crystal  symmetry  system  method  result  expt.
K2NiF4-type Ba₂PbO₄  -  -  DFT-HSE06  calculated min. direct gap 3.28 eV; calculated density 7.37 g/cm3; energy relative to competing phases -25 meV per atom  density = 7.34 g/cm³ (tetragonal)
ordered In₀.₂₅Ga₀.₇₅Se  #6  -  DFT-HSE06  calculated electronic band gap 1.6 eV  -
Tl₄Al₃Ge₃O₁₂Cl  #4  -  DFT-r2SCAN  E_form -2.0 eV atom⁻¹  -
KBO₂  #167  gap: HSE06, wavelength: 589, thickness: 500  r2SCAN+rVV10 with independent particles and HSE06's gap  polarization-dependent absorption edge shift 0.17 eV; optical absorption coefficient α at 589 nm 0.00 per μm; ion-clamped dielectric constant within the independent-particle approximation (IPA) 2.37; V-number 75.3  -